We ran HSE06 hybrid DFT on TaNb2Si6 (C222) and found that its electronic density of states near the Fermi level (within about 0.4 eV) is 0.242 states/eV per atom.
We ran vdW-DF3-opt1 on Pb(Tl) in TlCl (Fm-3m, No. 225) (1 in 16) (remark: doubtful: it includes the strain energy of another functional's geometry) and found that its ΔE_sub is 1.21 eV.
We ran PET-OMat-S (machine-learned potential) on ordered PbS0.2Se0.8 (I4/m, No. 87) (remark: without LO-TO splitting) and found that its maximum zone-center phonon frequency (no LO-TO splitting) is 157 cm^-1.
When Ni(Rh) in FeRhCo2 (I-4m2, No. 119) (1 in 8) is calculated with r2SCAN meta-GGA, the electronic density of states near the Fermi level (within about 0.4 eV) is 0.768 states/eV per atom, the electron spin polarization in an energy window around EF is -60.37 %, the total spin magnetic moment of the cell is 60.75 μB and the highest spin moment of any atom is 3.086 μB.
We ran DFT (PBEsol) on Zn(Si)⁰ in Nb4ZnSi (P4/mcc, No. 124) (24-atom cell, from the pure elements) and found that its ΔEf is 1.97 eV.
We ran SCAN+rVV10 on an atomically thin sheet of MgSn3O4 and found that its electron affinity is 2.74 eV.
We ran HSE06 hybrid DFT on the (001) surface of AgCuF3 (Pnma) (8.3 Å film) and found that its highest spin moment of any atom is 0.846 μB.
We ran HISS on a (100)-oriented Ag2Ga2SSe3 surface (C2, No. 5) (16.3 Å film) and found that its electron affinity is 4.64 eV.
When Fe(Al)⁰ in Fe2AlGe (P4/mmm, No. 123) (32-atom cell) is calculated with DFT (PBEsol), the average nearest-neighbor outward relaxation at the defect site is -0.036 angstrom and the largest atomic shift in the host crystal is 0.036 angstrom.
When C(i)⁰ in Y3Au2Ag3 (P31m, No. 157) (24-atom cell, from the pure elements) is calculated with mBEEF (remark: doubtful: it includes the strain energy of another functional's geometry), the ΔEf is 2.03 eV.
When the (110) surface of Sc2SbTe (P4/mmm) (11.6 Å film) is calculated with r2SCAN meta-GGA, the surface formation energy is 0.45 J/m².
When an atomically thin sheet of As2Se3 (P-3m1, No. 164) (3 layers) is calculated with HSE06+D3, the ⟨dNN⟩ is 2.632 angstrom, the vertical distance between the top and bottom atoms is 25.49 angstrom and the average interlayer distance d is 9.558 angstrom.